First-principles data

Formula & Space group & Case & Method & Remark & Result \\
\hline
Fe$_{11}$Si$_{5}$ & Pm$\bar{3}$m & - & r²SCAN & - & density of electronic states g(E) within roughly 0.4 eV on either side of the Fermi level 0.718 states/eV per atom; maximum spin magnetic moment on a single atom 2.832 μB \\
CoSbTe & P2$_{1}$/c & - & LDA & doubtful: the average over energy may be far from the value at the Fermi level itself, and can even change the other way & density of electronic states g(E) within roughly 0.4 eV on either side of the Fermi level 0.372 states/eV per atom \\
La6Sn2Te3S & P-1 & neutral H interstitial, 36-atom cell & HSE & - & density of electronic states g(E) within roughly 0.4 eV on either side of the Fermi level 0.302 states/eV per atom \\
SrPt2Zn3 & P6/mmm & - & HSE12 & - & density of electronic states g(E) within roughly 0.4 eV on either side of the Fermi level 0.295 states/eV per atom \\
Ir$_{2}$Si & Pnma & - & N12-SX & - & density of electronic states g(E) within roughly 0.4 eV on either side of the Fermi level 0.298 states/eV per atom \\
Ca$_{2}$Ag$_{3}$Au$_{5}$P$_{4}$ & Pm & - & GGA-PBEsol & - & density of electronic states g(E) within roughly 0.4 eV on either side of the Fermi level 0.197 states/eV per atom \\
V5B2P & I4/mcm & neutral H interstitial, 32-atom cell & MGGAC & - & density of electronic states g(E) within roughly 0.4 eV on either side of the Fermi level 0.351 states/eV per atom \\
Sc$_{6}$Co$_{3}$As$_{2}$P & C2 & - & GGA-PBEsol & - & density of electronic states g(E) within roughly 0.4 eV on either side of the Fermi level 0.728 states/eV per atom; G$_{H}$ 58.39 GPa; VRH-averaged elastic modulus E 149.4 GPa; maximum phonon frequency at Γ (simulation cell) 338.3 1/cm; ΔH$_{mix}$ relative to Sc$_{2}$CoAs (Amm2) and Sc$_{2}$CoP (Amm2) 2.127 meV per atom; Poisson's ratio (Voigt–Reuss–Hill average) 0.280 \\
Lu$_{3}$ScNi$_{2}$Ga$_{2}$ & I4mm & - & BEEF-vdW & - & density of electronic states g(E) within roughly 0.4 eV on either side of the Fermi level 0.578 states/eV per atom \\
ZrTaCSn & P$\bar{3}$m1 & - & HSE & - & density of electronic states g(E) within roughly 0.4 eV on either side of the Fermi level 0.322 states/eV per atom \\
PtPd2Ni5Ge8 & Pm & Ru substituting for Pd (next to 6 Ge, 2 Ni and 2 Pt), 1 in 4 & r²SCAN & - & density of electronic states g(E) within roughly 0.4 eV on either side of the Fermi level 0.299 states/eV per atom \\
SrMg$_{6}$In$_{6}$ & C2/m & neutral magnesium vacancy defect (site 2 of 3), 26-atom cell & HSE & - & density of electronic states g(E) within roughly 0.4 eV on either side of the Fermi level 0.374 states/eV per atom \\
Au$_{3}$Cu & Pm$\bar{3}$m & - & WC & - & density of electronic states g(E) within roughly 0.4 eV on either side of the Fermi level 0.301 states/eV per atom \\
Co$_{3}$GaAl$_{2}$ & P4/mmm & - & TASK & - & density of electronic states g(E) within roughly 0.4 eV on either side of the Fermi level 0.476 states/eV per atom \\
Pd3NiSe6 & R3 & neutral Pd vacancy (site 3 of 3), 30-atom cell & HSE & - & density of electronic states g(E) within roughly 0.4 eV on either side of the Fermi level 0.412 states/eV per atom \\
RuNi3Ge2 & Pmc21 & - & GGA-PBEsol & - & density of electronic states g(E) within roughly 0.4 eV on either side of the Fermi level 0.631 states/eV per atom \\
RuCo4Cu9 & P-6m2 & Rh substituting for Co (site 1 of 2), 8.33% Rh & r²SCAN & - & density of electronic states g(E) within roughly 0.4 eV on either side of the Fermi level 0.590 states/eV per atom; spin polarization near the Fermi level -33.11 %; total spin magnetic moment of the cell 21.95 μB; maximum spin magnetic moment on a single atom 1.927 μB \\
Mg7InSn2 & I4/mmm & neutral Sn vacancy, 30-atom cell & r²SCAN & - & density of electronic states g(E) within roughly 0.4 eV on either side of the Fermi level 0.309 states/eV per atom \\
layered perovskite Sr$_{2}$RuO$_{4}$ & - & oxygen-site phosphorus (next to 1 Ru), 1 in 20 & N12 & - & density of electronic states g(E) within roughly 0.4 eV on either side of the Fermi level 0.619 states/eV per atom \\
TiTa$_{5}$Al$_{2}$C$_{4}$ & P$\bar{3}$m1 & carbon-site silicon (next to 3 Ta and 3 Ti), 6.25% Si & r²SCAN & - & density of electronic states g(E) within roughly 0.4 eV on either side of the Fermi level 0.243 states/eV per atom \\
Ti$_{8}$In$_{2}$C$_{3}$N$_{3}$ & P$\bar{3}$m1 & titanium-site tungsten (next to 6 C), 3.12% W & r2SCAN+SOC & - & density of electronic states g(E) within roughly 0.4 eV on either side of the Fermi level 0.350 states/eV per atom \\
Zr$_{2}$ZnIn & P4/mmm & neutral indium interstitial, 32-atom cell & r²SCAN & doubtful: a label or description may not fit the structure that was computed & density of electronic states g(E) within roughly 0.4 eV on either side of the Fermi level 0.706 states/eV per atom \\
BaPd2Al9 & P6/mmm & neutral Al vacancy (2-fold site), 24-atom cell & vdW-DF3-opt1 & - & density of electronic states g(E) within roughly 0.4 eV on either side of the Fermi level 0.266 states/eV per atom \\
Sc$_{2}$ZnAl$_{3}$ & R$\bar{3}$m & - & MS0 & - & density of electronic states g(E) within roughly 0.4 eV on either side of the Fermi level 0.618 states/eV per atom \\